Calculated properties

UReB4 in No. 174 / DFT (r2SCAN) / average surface energy γ_avg of the Wulff particle 2.27 J/m2 / flatness of the equilibrium crystal shape 1 / degree of elongation of the equilibrium particle shape 1.02 / degree of sphericity of the equilibrium crystal habit 0.95 / formation energy at a particle size of 5 nm -0.250 eV/atom
tetragonal barium molybdate(VI) / DFT (r2SCAN) / average surface energy γ_avg of the Wulff particle 0.50 J/m2 / proportion of the equilibrium particle surface occupied by the dominant facet type 46 % / flatness of the equilibrium crystal shape 1.18 / degree of elongation of the equilibrium particle shape 1 / degree of sphericity of the equilibrium crystal habit 0.93 / formation energy at a particle size of 5 nm -2.693 eV/atom
Pt6SnBi in No. 107 / DFT (r2SCAN) / average surface energy γ_avg of the Wulff particle 0.56 J/m2 / proportion of the equilibrium particle surface occupied by the dominant facet type 70 % / flatness of the equilibrium crystal shape 4.71 / degree of elongation of the equilibrium particle shape 1 / degree of sphericity of the equilibrium crystal habit 0.63 / formation energy at a particle size of 5 nm -0.082 eV/atom
Hf3Hg2B4 in P-3m1 / DFT (r2SCAN) / average surface energy γ_avg of the Wulff particle 1.60 J/m2 / proportion of the equilibrium particle surface occupied by the dominant facet type 43 % / flatness of the equilibrium crystal shape 1.96 / degree of elongation of the equilibrium particle shape 1 / degree of sphericity of the equilibrium crystal habit 0.86 / formation energy at a particle size of 5 nm -0.543 eV/atom
Mg12O11 in No. 123 / DFT (r2SCAN) / average surface energy γ_avg of the Wulff particle 0.77 J/m2 / proportion of the equilibrium particle surface occupied by the dominant facet type 51 % / flatness of the equilibrium crystal shape 1.96 / degree of elongation of the equilibrium particle shape 1 / degree of sphericity of the equilibrium crystal habit 0.76 / formation energy at a particle size of 5 nm -2.721 eV/atom
NaZr4Cu2Si4P2Se2Cl in No. 139 / r2SCAN+rVV10 / average surface energy γ_avg of the Wulff particle 0.50 J/m2 / proportion of the equilibrium particle surface occupied by the dominant facet type 76 % / flatness of the equilibrium crystal shape 6.8 / degree of elongation of the equilibrium particle shape 1 / degree of sphericity of the equilibrium crystal habit 0.54 / formation energy at a particle size of 5 nm -0.977 eV/atom
LiRuO3 in No. 15 / DFT (r2SCAN) / average surface energy γ_avg of the Wulff particle 0.54 J/m2 / proportion of the equilibrium particle surface occupied by the dominant facet type 59 % / flatness of the equilibrium crystal shape 3.62 / degree of elongation of the equilibrium particle shape 1.03 / degree of sphericity of the equilibrium crystal habit 0.71 / formation energy at a particle size of 5 nm -1.393 eV/atom
Zn15Ge in No. 187, face: (0 0 1) / r2SCAN+rVV10 / average surface energy γ_avg of the Wulff particle 0.77 J/m2 / flatness of the equilibrium crystal shape 1.59 / degree of elongation of the equilibrium particle shape 1 / degree of sphericity of the equilibrium crystal habit 0.89 / formation energy at a particle size of 5 nm 0.148 eV/atom / A({0001})/A_total from the Wulff construction 33 %
CaCuF4 in No. 140 / DFT (r2SCAN) / average surface energy γ_avg of the Wulff particle 0.67 J/m2 / proportion of the equilibrium particle surface occupied by the dominant facet type 41 % / flatness of the equilibrium crystal shape 1 / degree of elongation of the equilibrium particle shape 1.06 / degree of sphericity of the equilibrium crystal habit 0.94 / formation energy at a particle size of 5 nm -2.994 eV/atom
CsBaCa2SnSb in No. 129 / r2SCAN+rVV10 / average surface energy γ_avg of the Wulff particle 0.37 J/m2 / proportion of the equilibrium particle surface occupied by the dominant facet type 53 % / flatness of the equilibrium crystal shape 3.06 / degree of elongation of the equilibrium particle shape 1 / degree of sphericity of the equilibrium crystal habit 0.76 / formation energy at a particle size of 5 nm -0.777 eV/atom
Ba4Ni2Ir3In in No. 10 / DFT (r2SCAN) / average surface energy γ_avg of the Wulff particle 0.40 J/m2 / proportion of the equilibrium particle surface occupied by the dominant facet type 58 % / flatness of the equilibrium crystal shape 3.1 / degree of elongation of the equilibrium particle shape 1.02 / degree of sphericity of the equilibrium crystal habit 0.74 / formation energy at a particle size of 5 nm -0.077 eV/atom
Sc3Nb2InB8Sb in P3m1 / DFT (r2SCAN) / average surface energy γ_avg of the Wulff particle 0.65 J/m2 / proportion of the equilibrium particle surface occupied by the dominant facet type 80 % / flatness of the equilibrium crystal shape 7.41 / degree of elongation of the equilibrium particle shape 1 / degree of sphericity of the equilibrium crystal habit 0.51 / formation energy at a particle size of 5 nm -0.680 eV/atom
RbNi14Cu7Zn5Te2 in No. 99 / DFT (r2SCAN) / average surface energy γ_avg of the Wulff particle 0.67 J/m2 / proportion of the equilibrium particle surface occupied by the dominant facet type 70 % / flatness of the equilibrium crystal shape 4.58 / degree of elongation of the equilibrium particle shape 1 / degree of sphericity of the equilibrium crystal habit 0.64 / formation energy at a particle size of 5 nm -0.029 eV/atom
YFe11Ge in P4/nmm / DFT (r2SCAN) / average surface energy γ_avg of the Wulff particle 1.39 J/m2 / proportion of the equilibrium particle surface occupied by the dominant facet type 53 % / flatness of the equilibrium crystal shape 2.29 / degree of elongation of the equilibrium particle shape 1 / formation energy at a particle size of 5 nm 0.066 eV/atom
TiO2 in I4/mmm / DFT (r2SCAN) / average surface energy γ_avg of the Wulff particle 0.63 J/m2 / proportion of the equilibrium particle surface occupied by the dominant facet type 75 % / flatness of the equilibrium crystal shape 1 / degree of elongation of the equilibrium particle shape 1.82 / degree of sphericity of the equilibrium crystal habit 0.82 / formation energy at a particle size of 5 nm -3.214 eV/atom; vs experimental value: TiO2 (rutile, P42/mnm): mean surface energy = 2.2 J/m² (calorimetry)
Na3V(SO4)3 in R-3 / DFT (r2SCAN) / average surface energy γ_avg of the Wulff particle 0.37 J/m2 / proportion of the equilibrium particle surface occupied by the dominant facet type 67 % / flatness of the equilibrium crystal shape 1 / degree of elongation of the equilibrium particle shape 2.04 / formation energy at a particle size of 5 nm -1.870 eV/atom
RuGe in No. 221 / DFT (r2SCAN) / average surface energy γ_avg of the Wulff particle 1.33 J/m2 / flatness of the equilibrium crystal shape 1 / degree of elongation of the equilibrium particle shape 1 / degree of sphericity of the equilibrium crystal habit 0.94 / formation energy at a particle size of 5 nm -0.069 eV/atom
Zr3Se2 in No. 139 / r2SCAN+rVV10 / average surface energy γ_avg of the Wulff particle 0.61 J/m2 / proportion of the equilibrium particle surface occupied by the dominant facet type 70 % / flatness of the equilibrium crystal shape 4.83 / degree of elongation of the equilibrium particle shape 1 / degree of sphericity of the equilibrium crystal habit 0.63 / formation energy at a particle size of 5 nm -1.072 eV/atom
Pt2Cu in P-3m1 / r2SCAN+rVV10 / average surface energy γ_avg of the Wulff particle 2.01 J/m2 / proportion of the equilibrium particle surface occupied by the dominant facet type 34 % / flatness of the equilibrium crystal shape 1.36 / degree of elongation of the equilibrium particle shape 1 / degree of sphericity of the equilibrium crystal habit 0.90 / formation energy at a particle size of 5 nm 0.119 eV/atom
Y2Co9Si in No. 71 / DFT (r2SCAN) / average surface energy γ_avg of the Wulff particle 1.93 J/m2 / flatness of the equilibrium crystal shape 1.01 / degree of elongation of the equilibrium particle shape 1.15 / degree of sphericity of the equilibrium crystal habit 0.96 / formation energy at a particle size of 5 nm 0.026 eV/atom
Ti2V2WCd3 in P4/mmm / DFT (r2SCAN) / average surface energy γ_avg of the Wulff particle 1.26 J/m2 / proportion of the equilibrium particle surface occupied by the dominant facet type 47 % / flatness of the equilibrium crystal shape 2.06 / degree of elongation of the equilibrium particle shape 1 / degree of sphericity of the equilibrium crystal habit 0.85 / formation energy at a particle size of 5 nm 0.175 eV/atom
Hf2Ge2TeSe in P4mm / r2SCAN+rVV10 / average surface energy γ_avg of the Wulff particle 0.63 J/m2 / proportion of the equilibrium particle surface occupied by the dominant facet type 68 % / flatness of the equilibrium crystal shape 4.42 / degree of elongation of the equilibrium particle shape 1 / degree of sphericity of the equilibrium crystal habit 0.65 / formation energy at a particle size of 5 nm -0.771 eV/atom
Hf3Ta3Sn2C4 in No. 164 / DFT (r2SCAN) / average surface energy γ_avg of the Wulff particle 1.76 J/m2 / flatness of the equilibrium crystal shape 1.03 / degree of elongation of the equilibrium particle shape 1 / degree of sphericity of the equilibrium crystal habit 0.92 / formation energy at a particle size of 5 nm -0.503 eV/atom
CsIn2Te4 in No. 2 / r2SCAN+rVV10 / average surface energy γ_avg of the Wulff particle 0.20 J/m2 / proportion of the equilibrium particle surface occupied by the dominant facet type 26 % / flatness of the equilibrium crystal shape 1.26 / degree of elongation of the equilibrium particle shape 1.98 / degree of sphericity of the equilibrium crystal habit 0.84 / formation energy at a particle size of 5 nm -0.545 eV/atom
HgZnSn2P4 in I-4 / r2SCAN+rVV10 / average surface energy γ_avg of the Wulff particle 0.83 J/m2 / proportion of the equilibrium particle surface occupied by the dominant facet type 28 % / flatness of the equilibrium crystal shape 1 / degree of elongation of the equilibrium particle shape 1.14 / degree of sphericity of the equilibrium crystal habit 0.97 / formation energy at a particle size of 5 nm 0.023 eV/atom
Hg11Te12 in P-42m / r2SCAN+rVV10 / average surface energy γ_avg of the Wulff particle 0.23 J/m2 / flatness of the equilibrium crystal shape 1.31 / degree of elongation of the equilibrium particle shape 1 / degree of sphericity of the equilibrium crystal habit 0.93 / formation energy at a particle size of 5 nm -0.042 eV/atom
RbSbO3 in No. 148 / r2SCAN+rVV10 / average surface energy γ_avg of the Wulff particle 0.51 J/m2 / proportion of the equilibrium particle surface occupied by the dominant facet type 41 % / flatness of the equilibrium crystal shape 2.12 / degree of elongation of the equilibrium particle shape 1 / degree of sphericity of the equilibrium crystal habit 0.85 / formation energy at a particle size of 5 nm -1.727 eV/atom
YMnFeO4 in P21/c / DFT (r2SCAN) / average surface energy γ_avg of the Wulff particle 0.79 J/m2 / proportion of the equilibrium particle surface occupied by the dominant facet type 40 % / flatness of the equilibrium crystal shape 1.22 / degree of elongation of the equilibrium particle shape 1 / degree of sphericity of the equilibrium crystal habit 0.84 / formation energy at a particle size of 5 nm -2.466 eV/atom
KCa2Zn2C6Cl in No. 156 / r2SCAN+rVV10 / average surface energy γ_avg of the Wulff particle 0.82 J/m2 / proportion of the equilibrium particle surface occupied by the dominant facet type 50 % / flatness of the equilibrium crystal shape 3.55 / degree of elongation of the equilibrium particle shape 1 / degree of sphericity of the equilibrium crystal habit 0.73 / formation energy at a particle size of 5 nm -0.338 eV/atom
CsTa9Mo6N18 in No. 189 / r2SCAN+rVV10 / average surface energy γ_avg of the Wulff particle 1.04 J/m2 / proportion of the equilibrium particle surface occupied by the dominant facet type 69 % / flatness of the equilibrium crystal shape 4.5 / degree of elongation of the equilibrium particle shape 1 / degree of sphericity of the equilibrium crystal habit 0.65 / formation energy at a particle size of 5 nm -0.829 eV/atom
CsSr6Nb16O32 in No. 25 / DFT (r2SCAN) / average surface energy γ_avg of the Wulff particle 0.51 J/m2 / proportion of the equilibrium particle surface occupied by the dominant facet type 76 % / flatness of the equilibrium crystal shape 5.83 / degree of elongation of the equilibrium particle shape 1.02 / degree of sphericity of the equilibrium crystal habit 0.57 / formation energy at a particle size of 5 nm -2.719 eV/atom
TaV2In2C2 in No. 164 / DFT-PBEsol / average surface energy γ_avg of the Wulff particle 1.31 J/m2 / proportion of the equilibrium particle surface occupied by the dominant facet type 59 % / flatness of the equilibrium crystal shape 1.51 / degree of elongation of the equilibrium particle shape 1 / degree of sphericity of the equilibrium crystal habit 0.83 / formation energy at a particle size of 5 nm -0.273 eV/atom